## Al(dmap)(CH3) adsorbed on Al/Ni-terminated NiAl(110), dmap: 1-dimethylamino-2-propoxide
rev-vdW-DF2 results
adsorbate C–O bond length: 1.44 Å
adsorbate Al–N bond length: 2.16 Å
longest C-N bond length in the adsorbate: 1.49 Å

## MgO(100) (clean surface), surface Mg atom (bonded to 4 O, and to F and C of the adsorbate; 0.1 Å above the adsorbate-free surface's top heavy atom) beside reacted CF2 (split into CO (with O from the slab, on Mg) and 2 × F (on Mg)), coverage 0.71 per nm²
r²SCAN ΔSCF on r²SCAN+rVV10 geometries results
remark: its lab check passed, but had no case like this; other products may be lower
ΔE_B(Mg 2p3/2) relative to the substrate line: 0.99 eV
initial-state component of the Mg 2p3/2 binding energy shift with respect to the substrate line: 0.69 eV
core-hole screening contribution to the Mg 2p3/2 BE shift relative to the substrate signal: 0.30 eV

## the gas-phase dissociative ionization e⁻ + Nb(NtBu)Cl → NbCl + NtBu⁺ (rearranged) + 2 e⁻
r²SCAN-D4//ωB97X-D3(BJ) results
remark: not checked against measurements
thermodynamic threshold (T = 0 K): 11.20 eV

## alpha-cristobalite SiO2 (101) surface carrying 4.9 × 10¹⁴ single silanols/cm², band of the O-H stretch of weakly hydrogen-bonded OH bonded to Si (the lower in wavenumber of 2 such; one mode per cell) at the reacting site after the step O-H* + HfBr4 → O-HfBr3* + HBr, 1.6 nm² cell
DFT (PBEsol) results
remark: the product may have lower forms
d_avg of the bonds involved in the stretching mode: 0.986 Å

## tetragonal BaPtSi3 (space group I4mm), r2SCAN structure
r²SCAN + Boltzmann transport with a constant mean free path results
remark: not checked against measurements
transverse orbital magnetoresistance Δρ/ρ at Bλ = 100 T nm (averaged over three axes): 1.3 %
transverse orbital magnetoresistance Δρ/ρ at Bλ = 1000 T nm (averaged over three axes): 34 %
ordinary (orbital) longitudinal magnetoresistance averaged over three axes at a field–mean-free-path product of 100 T nm: 0.58 %
ordinary (orbital) longitudinal magnetoresistance averaged over three axes at a field–mean-free-path product of 1000 T nm: 14 %

## planar-constrained hexagonal h-AlN with 33.3% of the cations replaced by Lu, clamped to the wurtzite phase's (0001) plane at -2% biaxial strain, one quasi-random Al32Lu16N48 cell
DFT (PBEsol) results
remark: not checked against measurements
a: 3.251 Å
c-axis length: 4.830 Å

## a-InGaZnO4 obtained at a quenching rate of 270 K ps⁻¹, Zn atom (bonded to 4 O; 2.67 Å from the defect) at an O vacancy holding one H (charge +1; as H on metal; the missing O was bonded to 1 In, 1 Ga and 1 Zn; nearest metals Ga at 2.0 Å, In at 2.1 Å, Zn at 2.7 Å, In at 3.1 Å and Ga at 3.4 Å)
DFT (r2SCAN) results
remark: such values missed their lab check; a learned potential made the glass; the sign means little, as η is near 1
C_Q(⁶⁷Zn): -26.8 MHz
EFG asymmetry parameter η: 0.96

## rhombohedral lithium tantalate (space group R3c), LiNbO3-type structure, in tension along [0001], other stresses relaxed
DFT (r2SCAN) results
remark: past the first instability in r2SCAN
tensile stress (true) at 15% extension: 29.0 GPa
tensile stress (true) at 17.5% extension: 30.9 GPa
tensile stress (true) at 20% extension: 31.7 GPa
tensile stress (true) at 22.5% extension: 31.6 GPa
tensile stress (true) at 25% extension: 31.3 GPa
tensile stress (true) at 27.5% extension: 30.1 GPa